Computed values

We ran DFT-PBEsol on Al at the (11-22)[1-100] symmetric tilt grain boundary in hcp Ru (1.06 solute atoms per nm²) (remark: the same calculation in r2SCAN missed its lab check) and found that its segregation energy from its most stable site in bulk Ru (negative if bound) (most stable site) is -0.34 eV.